DFT results

amorphous SiO2 with 4.1 OH per nm², bis(ethylcyclopentadienyl)ruthenium adsorbed on a full inhibitor layer of bis(dimethylamino)dimethylsilane (bound by SiMe2(NMe2)2 + H* → SiC4H12N* + C2H7N; 2.1 per nm²), less one molecule per cell,, 1.45 nm² cell; rev-vdW-DF2//r²SCAN+rVV10 (remark: not checked against measurements; one patch of a glass that a learned potential made; the reference layer relaxed to a lower form; the slab has a lower form); adsorption energy for molecular (undissociated) adsorption, negative if favourable -0.87 eV
bare tungsten(110), tricarbonyl(cycloheptatriene)molybdenum adsorbed on a full inhibitor layer of trimethoxy(propyl)silane (bound by Si(nPr)(OMe)3 → SiC5H13O2* + CH2O* + ½ H2; 2.0 per nm²), 1.48 nm² supercell; rev-vdW-DF2//r²SCAN+rVV10 (remark: not checked against measurements); adsorption energy for molecular (undissociated) adsorption, negative if favourable -0.77 eV
bare ruthenium(0001), H2 adsorbed on a full inhibitor layer of methanesulfonic acid (bound by MeSO3H → CH3SO3* + ½ H2; 5.7 per nm²), 1.57 nm² supercell; optB88-vdW//r²SCAN+rVV10 (remark: r2SCAN+rVV10 missed its lab check on layers' densities and losses; the reference surface relaxed to a lower form); adsorption energy for molecular (undissociated) adsorption, negative if favourable -0.56 eV
amorphous Si3N4 with surface densities of 4.3 NH2 and 4.3 NH per nm², MoO2Cl2 adsorbed on a full inhibitor layer of hexafluoroacetylacetone (enol) (bound by Hhfac + NH2* → C5HO2F6* + NH3; 1.7 per nm²), less one molecule per cell,, 1.16 nm² supercell; rev-vdW-DF2//r²SCAN+rVV10 (remark: not checked against measurements; one patch of a glass that a learned potential made; the slab has a lower form); adsorption energy for molecular (undissociated) adsorption, negative if favourable -0.98 eV
amorphous Al2O3 with 7.2 OH per 100 Å² of surface, bis(ethylcyclopentadienyl)ruthenium adsorbed on a full inhibitor layer of (dimethylamino)trimethylsilane (bound by SiMe3(NMe2) + H* → SiC3H9* + C2H7N; 2.7 per nm²), less one molecule per cell,, 1.11 nm² supercell; rev-vdW-DF2//r²SCAN+rVV10 (remark: not checked against measurements; one patch of a glass that a learned potential made; the slab has a lower form); adsorption energy for molecular (undissociated) adsorption, negative if favourable -0.84 eV